Calculated properties

Q: What does ωB97M-V/SMD//B3LYP-D4 with no outer waters give for Rh(C2H3N3)(OH)(H2O)4²⁺ (aq) (octahedral, singlet, ligand bound by 1 ring N, protonated at ring N; ligand, in any protonation state: 1,2,4-triazole)?
A: The intrinsic atomic orbital charge on Rh is 1.34 e, the intrinsic atomic orbital charge on the 1,2,4-triazole ligand is 0.40 e, the mean intrinsic atomic orbital charge per water ligand is 0.20 e, the intrinsic atomic orbital charge on the hydroxide ligand is -0.52 e and the intrinsic atomic orbital charge on the most positive H is 0.449 e.